Simulation summary

ordered GaP0.625As0.375 (Pm, monoclinic); r²SCAN+rVV10; hole mass (harmonic mean over directions): 0.205 m_e
rock salt lanthanum monophosphide (Fm-3m, cubic); DFT (PBEsol); shear modulus (Hill average): 46.58 GPa; Young's modulus (Hill average): 116.5 GPa; elastic constant C11: 181.3 GPa; elastic constant C12: 26.38 GPa; elastic constant C44: 32.72 GPa; Poisson's ratio (Hill average): 0.251
CuGaW2O8 (P2, monoclinic), biaxial ε∥ = +1.5%, (001) plane; DFT (PBEsol); volume: 11 Å³/atom
1T-hafnium(IV) selenide (P-3m1, trigonal), biaxial ε∥ = +1.5%, (0001) plane; PBE+D3(BJ); lattice constant a: 3.769 Å; lattice constant c: 6.044 Å; density: 7.513 g/cm³; mean distance to the nearest neighbour: 2.678 Å; shortest distance from Hf to its first shell of neighbours: 2.678 Å; longest distance from Hf to its first shell of neighbours: 2.678 Å; vs lab value: unstrained HfSe2 (1T, P-3m1): a = 3.74, c = 6.14 Å; unstrained HfSe2 (P-3m1): density = 7.46 g/cm³